First-principles data

| compound | space group | case | method | result |
|---|---|---|---|---|
| cubic RbBH4 | #216 | (001) slab, film 13.9 angstroms in thickness | PBE | distance between the film's outermost nuclei 11.98 Å; shortest distance between two atoms 1.231 Å |
| Sn3N4 | #159 | neutral N vacancy (VN) (site 4 of 4), in the tin-rich limit, using a cell of 28 atoms | PET-OMat-S (machine-learned potential) | defect formation energy 1.4 eV |